DFT results

DFT (r2SCAN) run on Zn3La2Ge6 (space group Cmcm) finished: reflectance (λ = 450 nm) = 56 %, reflectance (λ = 550 nm) = 57 %, reflectance (λ = 633 nm) = 56 %, reflectance (λ = 650 nm) = 55 %
DFT (r2SCAN) run on Sr2Mg3Pd4 (space group Cmce) finished: electron occupation of the 4d subshell per palladium atom = 9.7, DOS-weighted average of E − E_F over occupied Pd 4d states = -2.90 eV
r2SCAN+U+rVV10 run on PuInMnCl6 (space group P-31c) finished: Mn–Cl nearest-neighbor distance = 2.55 angstrom, Pu–Cl nearest-neighbor distance = 2.73 angstrom, In–Cl nearest-neighbor distance = 3.12 angstrom
DFT (r2SCAN) run on Ba2FeN2 (space group C2/m) finished: principal component of the electric field gradient at the iron site = -9.51 ×10²¹ V/m², asymmetry parameter of the electric field gradient at Fe = 0.98